Relaxed structures from a DFT study of interstitial C near the interface of SiO2 on 4H-SiC(11-20)

They can include metastable forms and reference structures, such as a clean host or a free molecule. Learned potentials proposed many of the starting structures, and made any amorphous part.

A periodic cell (C161H8O114Si212, charge -2), relaxed in HSE06:
495
Lattice="10.6618 10.0772 0 -10.6618 10.0772 0 0.455 0.5969 26.1351" pbc="T T T"
Si 0.924 2.642 0.628
C -4.252 9.503 0.624
C 6.545 9.468 0.579
Si -7.928 10.213 0.643
Si 2.823 10.216 0.638
C -7.843 12.118 0.608
C 2.839 12.132 0.609
C -2.556 12.165 0.569
C 8.067 12.183 0.631
C -6.111 7.063 0.686
C 4.582 7.063 0.667
Si -4.325 7.605 0.681
Si 6.403 7.573 0.678
Si -2.55 10.271 0.741
Si 8.229 10.289 0.748
C 0.953 4.571 0.806
Si 4.578 5.164 0.75
Si -0.717 5.351 0.81
C -0.597 7.226 0.762
C -9.662 9.531 0.759
C 1.097 9.503 0.766
Si 1.033 12.695 0.788
Si -4.329 12.777 0.816
Si 6.324 12.796 0.833
C 0.94 14.562 0.808
Si 4.575 15.26 0.754
C -4.325 4.588 0.857
Si 1.194 7.657 0.91
C -4.329 14.642 0.869
Si -0.739 15.396 0.874
C -0.625 17.16 0.899
Si 1.039 17.732 0.86
Si -1.631 2.713 2.175
C -3.384 7.096 2.239
Si -1.608 7.76 2.248
C -7.003 9.601 2.209
C 3.717 9.599 2.196
Si -5.234 10.209 2.169
Si 0.134 10.231 2.235
Si 5.507 10.198 2.166
Si -6.991 12.715 2.185
Si 3.697 12.733 2.207
Si -1.644 12.777 2.175
Si -1.594 17.793 2.244
Si 0.131 0.151 2.255
C 0.117 2.04 2.262
C 3.686 4.532 2.266
C -1.627 4.612 2.292
Si -3.402 5.213 2.334
Si 1.919 5.151 2.292
C 7.271 7.072 2.265
Si -6.967 7.704 2.26
Si 3.745 7.695 2.257
C -1.644 9.642 2.251
C 9.026 9.623 2.286
C -5.21 12.092 2.293
C 0.124 12.108 2.279
C 5.456 12.09 2.298
C -1.648 14.635 2.339
C 3.681 14.619 2.265
Si -3.405 15.269 2.349
Si 1.898 15.253 2.287
C 2.008 7.029 2.394
C 1.967 17.13 2.36
C -4.31 9.597 3.735
Si 2.821 10.229 3.747
Si 1.008 2.661 3.775
C 1.022 4.549 3.828
C -4.311 4.557 3.834
Si -0.741 5.2 3.816
Si 4.579 5.176 3.795
C -6.05 7.085 3.787
C -0.734 7.103 3.797
C 4.62 7.079 3.794
Si -4.286 7.716 3.772
Si 1.05 7.706 3.831
Si 6.39 7.706 3.782
C -9.638 9.596 3.8
C 1.043 9.595 3.772
C 6.37 9.595 3.75
Si -7.87 10.226 3.758
Si 8.142 10.248 3.783
Si -2.54 10.251 3.774
C -7.873 12.118 3.757
C -2.534 12.133 3.752
C 2.793 12.12 3.756
C 8.134 12.148 3.755
Si -4.316 12.736 3.803
Si 1.014 12.749 3.8
Si 6.357 12.742 3.805
C -4.317 14.624 3.849
C 1.019 14.629 3.831
Si -0.755 15.281 3.833
Si 4.578 15.266 3.792
Si 1.022 17.779 3.824
C -0.757 17.175 3.854
C 0.13 2.048 5.337
Si -1.64 2.678 5.303
C -1.639 4.568 5.344
C 3.687 4.556 5.334
Si -3.414 5.194 5.344
Si 1.916 5.185 5.34
C -3.402 7.09 5.319
C 7.256 7.086 5.337
Si -6.963 7.709 5.311
Si -1.631 7.718 5.32
Si 3.705 7.706 5.311
C -6.972 9.597 5.305
C -1.642 9.607 5.311
C 3.695 9.597 5.299
C 9.017 9.611 5.334
Si -10.528 10.233 5.322
Si -5.201 10.227 5.288
Si 0.139 10.233 5.307
Si 5.47 10.228 5.291
C -5.204 12.117 5.336
C 0.129 12.122 5.335
C 5.462 12.121 5.334
Si -6.983 12.742 5.294
Si 3.686 12.748 5.298
Si -1.647 12.755 5.304
C 3.689 14.636 5.33
Si 1.914 15.27 5.341
Si -1.634 17.795 5.349
C 1.929 7.083 5.36
C -1.643 14.637 5.363
Si -3.416 15.267 5.354
C 1.926 17.162 5.359
C -6.071 7.087 6.849
Si -4.299 7.714 6.843
C -4.307 9.601 6.837
C 6.353 9.603 6.843
Si -7.863 10.23 6.838
Si -2.532 10.236 6.842
Si 2.801 10.232 6.833
C -7.868 12.124 6.843
C 2.795 12.126 6.84
Si 1.018 2.672 6.861
C -4.306 4.563 6.876
C 1.026 4.562 6.879
Si -0.747 5.197 6.863
Si 4.581 5.19 6.858
C -0.741 7.093 6.861
C 4.589 7.086 6.852
Si 1.034 7.714 6.869
Si 6.362 7.713 6.851
C -9.638 9.603 6.866
C 1.024 9.603 6.853
Si 8.129 10.238 6.851
C -2.537 12.127 6.851
C 8.126 12.132 6.851
Si -4.314 12.748 6.861
Si 1.018 12.752 6.863
Si 6.351 12.751 6.861
C -4.309 14.636 6.884
C 1.026 14.639 6.881
Si -0.749 15.274 6.874
Si 4.582 15.271 6.855
C -0.742 17.169 6.887
Si 1.032 17.791 6.872
C 0.126 2.054 8.409
Si -1.647 2.679 8.383
C -1.638 4.567 8.396
C 3.691 4.561 8.396
Si -3.412 5.197 8.395
Si 1.918 5.195 8.402
C -3.406 7.092 8.384
C 1.924 7.091 8.403
C 7.255 7.091 8.391
Si -6.962 7.712 8.374
Si -1.633 7.718 8.385
Si 3.698 7.712 8.374
C -6.974 9.6 8.381
C -1.645 9.606 8.383
C 3.686 9.601 8.377
C 9.016 9.607 8.393
Si -5.2 10.233 8.374
Si 0.13 10.238 8.384
Si 5.461 10.234 8.375
C -5.204 12.126 8.401
C 0.126 12.131 8.408
C 5.457 12.129 8.399
Si -6.981 12.749 8.373
Si -1.649 12.755 8.386
Si 3.681 12.751 8.373
C -1.639 14.642 8.406
C 3.693 14.639 8.395
Si -3.413 15.273 8.401
Si 1.919 15.273 8.404
C 1.926 17.168 8.407
Si -1.633 17.795 8.399
Si 0.13 20.314 8.392
Si 1.014 2.679 9.944
C -4.3 4.566 9.935
C 1.031 4.567 9.944
Si -0.742 5.2 9.916
Si 4.587 5.193 9.923
C -6.065 7.087 9.902
C -0.735 7.095 9.92
C 4.595 7.087 9.9
Si -4.292 7.717 9.91
Si 1.035 7.72 9.926
Si 6.369 7.717 9.912
C -9.646 9.611 9.934
C -4.314 9.606 9.916
C 1.014 9.612 9.927
C 6.347 9.608 9.918
Si -7.87 10.231 9.912
Si -2.538 10.237 9.912
Si 2.791 10.233 9.908
Si 8.123 10.238 9.915
C -7.875 12.124 9.903
C -2.543 12.131 9.927
C 2.785 12.125 9.902
C 8.118 12.133 9.92
Si -4.318 12.753 9.935
Si 1.013 12.757 9.944
Si 6.343 12.755 9.933
C -4.301 14.642 9.939
C 1.031 14.644 9.946
Si -0.743 15.276 9.925
Si 4.587 15.271 9.922
C -0.734 17.17 9.932
Si 1.036 17.796 9.931
Si -1.66 2.683 11.445
C -1.625 4.572 11.448
C -3.377 7.096 11.44
C 7.285 7.095 11.44
Si -6.954 7.704 11.424
Si 3.707 7.705 11.42
C -1.654 9.615 11.448
C 3.679 9.595 11.446
Si -5.219 10.242 11.445
Si 5.442 10.244 11.444
Si -6.994 12.748 11.427
Si 3.667 12.75 11.426
C 0.11 2.072 11.504
C 3.698 4.553 11.457
Si -3.402 5.2 11.457
Si 1.933 5.202 11.47
C 1.933 7.096 11.456
Si -1.608 7.728 11.451
C -6.982 9.594 11.452
C 9.009 9.613 11.451
Si 0.121 10.251 11.461
C -5.219 12.134 11.477
C 0.11 12.15 11.506
C 5.44 12.136 11.476
Si -1.66 12.76 11.458
C -1.626 14.647 11.458
C 3.698 14.632 11.458
Si -3.403 15.276 11.461
Si 1.932 15.28 11.473
C 1.935 17.172 11.462
Si -1.607 17.804 11.458
Si 0.121 20.327 11.466
C -6.009 7.029 12.895
C 4.653 7.028 12.89
Si -4.276 7.733 12.946
Si 6.386 7.733 12.941
C -7.93 12.104 12.904
C 2.733 12.107 12.905
Si 1.016 2.718 13.046
C -4.282 4.564 13.011
C 1.084 4.617 13.043
Si -0.707 5.228 12.954
Si 4.598 5.151 12.995
C -0.703 7.109 12.993
Si 1.077 7.739 12.999
C -4.357 9.622 12.978
C 1.001 9.615 12.993
C 6.306 9.624 12.976
Si -7.897 10.225 12.98
Si -2.58 10.219 12.975
Si 2.767 10.228 12.972
Si 8.083 10.22 12.974
C -2.58 12.116 12.991
C 8.077 12.117 12.965
Si -4.334 12.756 13.027
Si 1.017 12.797 13.049
Si 6.327 12.759 13.025
C -4.283 14.639 13.013
C 1.083 14.694 13.046
Si 4.599 15.23 12.996
Si -0.71 15.302 12.965
C -0.703 17.183 13.002
Si 1.078 17.814 13.008
C 1 19.689 12.999
Si -1.688 2.732 14.392
Si -6.801 7.68 14.39
Si 3.861 7.681 14.381
Si -7.095 12.668 14.421
Si 3.569 12.67 14.424
Si -1.685 12.805 14.433
C -1.622 4.61 14.455
Si -3.374 5.298 14.482
C -3.399 7.158 14.494
C 2.078 7.208 14.522
C 7.262 7.156 14.485
Si -1.638 7.694 14.515
C -6.948 9.521 14.477
C 3.718 9.524 14.463
C -1.675 9.551 14.453
C 8.986 9.552 14.456
Si 0.031 10.221 14.482
Si 10.694 10.212 14.49
C -1.626 14.684 14.471
Si -3.377 15.374 14.485
C 2.079 17.283 14.533
Si -1.641 17.774 14.517
C 0.052 2.033 14.56
C 3.725 4.492 14.574
Si 1.993 5.325 14.589
Si -5.218 10.218 14.562
Si 5.447 10.22 14.558
C -5.308 12.114 14.551
C 0.06 12.117 14.571
C 5.356 12.118 14.556
C 3.726 14.572 14.579
Si 1.995 15.402 14.59
H -2.162 9.93 15.358
H 8.497 9.931 15.361
H -7.785 12.162 15.624
H 2.878 12.161 15.623
O -5.899 7.269 15.724
O 4.759 7.271 15.718
O -4.224 5 15.843
O 0.961 5.059 15.817
O -0.964 6.911 15.838
O -7.6 9.481 15.785
O -4.461 9.469 15.815
O 0.561 9.483 15.833
O 3.059 9.494 15.767
O 6.199 9.466 15.81
O -5.181 12.763 15.845
O -4.232 15.082 15.845
O 0.962 15.14 15.816
O -0.965 16.996 15.842
O 0.564 19.547 15.842
O 0.31 2.435 15.945
Si -0.646 5.302 15.896
Si 6.296 7.821 15.948
Si 1.785 8.431 15.931
O 8.422 12.417 15.894
O 5.468 12.765 15.854
Si -0.645 15.39 15.902
Si -4.366 7.825 15.964
O -2.189 12.409 15.959
O 0.35 12.512 15.954
Si -5.671 14.348 15.97
Si 4.993 14.355 15.976
Si 1.787 18.492 15.958
Si -1.016 2.788 16.883
Si -0.95 12.88 16.924
O -1.075 4.402 17.186
O -1.048 14.497 17.203
O 1.651 7.682 17.336
O 4.346 4.588 17.393
O -3.733 7.506 17.425
O 6.952 7.486 17.391
O 4.369 14.7 17.407
O 1.662 17.727 17.363
O -1.083 1.98 18.235
O -0.911 12.144 18.323
Si 1.647 7.991 18.916
Si -3.542 8.138 18.922
Si 7.144 8.138 18.874
O 8.527 8.984 18.921
Si 4.513 4.432 18.984
O -2.137 8.946 18.992
Si 4.511 14.489 18.994
Si 1.66 17.991 18.959
O -4.865 9.03 19.146
O 5.811 9.015 19.084
O 3.174 8.37 19.227
O -7.48 8.319 19.265
O 0.507 9.08 19.258
O 0.515 19.082 19.283
O -6.795 13.138 19.447
O 3.828 13.114 19.391
O -4.59 14.492 19.367
O 6.063 14.456 19.399
O 3.996 10.669 19.647
O 3.775 5.664 19.7
O -6.733 10.661 19.718
Si -1.37 2.189 19.809
O 1.35 6.688 19.811
O 3.739 15.645 19.785
Si -6.276 9.155 19.914
Si 4.415 9.154 19.862
Si -1.34 12.266 19.876
O 1.368 16.68 19.868
Si -0.911 9.302 20.005
O -2.882 12.659 20.015
Si -0.919 19.395 19.958
O -3.459 7.087 20.133
O 7.219 7.097 20.091
O 7.75 12.608 20.09
O 1.688 1.992 20.288
Si 3.316 11.925 20.314
O 1.708 12.002 20.307
O -0.471 3.378 20.392
O 9.642 10.844 20.448
Si -7.375 11.962 20.36
O -1.079 10.819 20.492
Si -3.805 13.824 20.616
Si 2.484 5.893 20.654
O -0.46 13.343 20.685
Si 6.855 13.81 20.656
Si 2.464 15.875 20.762
O 1.843 4.506 21.05
Si 0.95 3.177 21.143
O -2.946 4.894 21.349
Si 1.011 13.093 21.288
O 1.82 14.492 21.268
O -2.953 14.984 21.324
O -1.065 18.557 21.311
O -0.931 8.483 21.387
O -6.1 8.703 21.45
O 4.589 8.726 21.405
Si -3.526 16.468 21.544
Si -3.485 6.388 21.593
O -4.817 13.273 21.712
O 5.83 13.297 21.766
O 3.701 11.934 21.878
O -6.988 11.983 21.925
O 2.992 6.713 21.957
O 3.029 16.714 22.023
O 5.604 6.402 22.073
O -4.998 6.427 22.165
Si -6.263 7.412 22.413
Si 4.388 7.43 22.36
O 0.794 2.802 22.635
O -2.52 7.034 22.709
Si -5.629 12.314 22.714
Si 5.024 12.288 22.714
O -2.65 17.149 22.701
Si -1.654 8.389 22.828
O 1.018 12.461 22.776
Si -1.681 18.427 22.799
O -4.751 11.001 22.993
O 5.906 10.972 22.988
O -2.665 9.592 23.157
O 8.112 9.616 23.271
O 0.321 16.919 23.716
C -0.115 18.033 23.786
O -6.266 7.892 23.943
O 4.401 7.902 23.898
Si 7.189 10.748 23.947
O -0.511 8.304 23.973
Si -3.474 10.745 23.954
O -2.585 12.097 23.989
O 7.997 12.131 23.997
O -5.95 13.02 24.108
O 4.595 12.974 24.094
O -0.626 13.821 24.078
Si 0.869 13.237 24.187
Si 0.952 2.904 24.288
O 2.326 3.853 24.329
O 0.605 19.04 24.286
O -0.551 3.545 24.423
O -9.444 11.363 24.402
O 2.263 14.079 24.357
O -3.019 4.532 24.504
O -3.073 14.613 24.478
Si -2.009 13.375 24.809
Si -2.025 3.241 24.895
Si -6.969 13.681 25.171
Si 3.66 13.731 25.161
Si 0.515 20.328 25.3
Si -6.723 8.33 25.426
Si 3.987 8.337 25.395
Si -0.345 8.975 25.432
O -4.183 10.443 25.403
O 6.527 10.401 25.394
O 7.471 7.347 25.487
O -3.224 7.39 25.49
O -6.812 9.962 25.528
O 3.895 9.976 25.498
O 4.321 5.065 25.582
Si -2.875 5.774 25.556
O 0.982 9.948 25.559
O -1.505 10.097 25.56
O 9.596 10.498 25.585
O 0.788 12.522 25.641
O 4.337 15.154 25.569
Si -2.874 15.815 25.574
O -1.27 5.681 25.715
O 2.496 7.745 25.724
H -4.628 12.922 25.788
H 6.024 12.947 25.795
O -1.294 15.574 25.797
O 2.471 17.81 25.759
H 1.91 5.541 26.045
H 1.873 15.583 26.057
